First-principles data

Fm-3m Al(111) on R-3c ZnCO3(10-14) by r2SCAN+rVV10 -> minimum interfacial distance 1.95 angstrom, interfacial dipole shift -0.216 eV